HSE12 run on B2 AuMg (Pm-3m) finished: calculated band gap = 0.00 eV